First-principles data

| crystal | symmetry | system | method | remark | result |
|---|---|---|---|---|---|
| wurtzite GaN | P63mc | Ca on Ga's site next to a vacancy of Ga, net spin 1 μB at charge +1 and 0 μB at charge 0 | DD-r2SCAN | the same atoms are lower as another defect; the carrier changes its orbital on the way; such barriers missed their lab check, and real ones can be far lower | classical electron trapping barrier from configuration-coordinate potential energy curves, defect charge +1 before capture 1.14 eV; Marcus electron-capture barrier, q = +1 1.20 eV; hole capture barrier from Marcus theory (initial charge state 0) 0.11 eV |
| InGaZnO4 | P2/m | Al on Ga's site next to Li on Zn's site, with its cations ordered, net spin 1 μB at charge 0 and 0 μB at charge -1 | DD-r2SCAN | the pair isn't bound at some charges; such barriers missed their lab check, and real ones can be far lower | classical electron trapping barrier from configuration-coordinate potential energy curves, defect charge 0 before capture 0.42 eV |
| h-BN | - | C_{B}, total magnetic moment 1 μB for q = 0 and 0 μB for q = -1 | HISS | such barriers missed their lab check, and real ones can be far lower | classical electron trapping barrier from configuration-coordinate potential energy curves, defect charge 0 before capture 0.09 eV; Marcus electron-capture barrier, q = 0 0.10 eV |
| beta-Si3N4 | P63/m | Al on Si's site next to interstitial H, net spin 0 μB at charge 0 and 1 μB at charge -1, in a metastable form at charge 0 | HISS | a lower electronic state was found; one charge is never the lowest (negative U); the carrier changes its orbital on the way; one vibration describes it poorly; such barriers missed their lab check, and real ones can be far lower | classical barrier to hole trapping by the defect in charge state -1, from configuration-coordinate curves 0.00 eV |
| m-ZrO2 | - | Sr_{Zr}, N↑ − N↓ equivalent to 0 μB at q = 0 and 1 μB at q = -1, higher-lying local minimum at q = 0 | r2SCAN | one charge is never the lowest (negative U); the host also self-traps holes; such barriers missed their lab check, and real ones can be far lower | classical barrier to hole trapping by the defect in charge state -1, from configuration-coordinate curves 0.43 eV |
| 4H-SiC | P63mc | O_{C}–N_{C} center, hk configuration on the C sublattice, M = 1 μB (q = 0) and 0 μB (q = -1), metastable geometry in the 0 charge state | r2SCAN | one charge is never the lowest (negative U); it has rearranged away from the named sites; one vibration describes it poorly; such barriers missed their lab check, and real ones can be far lower | classical electron trapping barrier from configuration-coordinate potential energy curves, defect charge 0 before capture 0.21 eV |
| monoclinic HfO2 | P21/c | Ti_{Hf}–Mg_{Hf} center, N↑ − N↓ equivalent to 0 μB at q = 0 and 1 μB at q = -1, higher-lying local minimum at q = -1 | HSE06 | one charge is never the lowest (negative U); such barriers missed their lab check, and real ones can be far lower | classical electron trapping barrier from configuration-coordinate potential energy curves, defect charge 0 before capture 0.19 eV; Marcus electron-capture barrier, q = 0 0.18 eV |